First-principles data

With HSE12s, we obtain for RhPd3 [Pmmm, orthorhombic] (remark: doubtful: it includes the strain energy of another functional's geometry) a relative energy vs. the Pmmn polymorph of -50.39 meV atom⁻¹.
Calculations on Au2CuIn [I-4m2, tetragonal] with r2SCAN-L (remark: doubtful: it includes the strain energy of another functional's geometry) yield a relative energy vs. the Pmmn polymorph of 12.88 meV atom⁻¹.
With mBEEF, we obtain for MoCu3 [P63/mmc] (remark: doubtful: it includes the strain energy of another functional's geometry) a relative energy vs. the Pmmn polymorph of 0.11 meV atom⁻¹.
With HSE12s, we obtain for Ag3Sn [P63/mmc] (remark: doubtful: it includes the strain energy of another functional's geometry) a relative energy vs. the Pmmn polymorph of 4.66 meV atom⁻¹.
With RPA@r2SCAN, we obtain for Au2InSn [R3m, rhombohedral] (remark: doubtful: it includes the strain energy of another functional's geometry) a relative energy vs. the Pmmn polymorph of 108.2 meV atom⁻¹.
Calculations on MgZnO2 [P3m1, trigonal] with PBEsol yield a relative energy vs. the Pmmn polymorph of 3.28 meV atom⁻¹.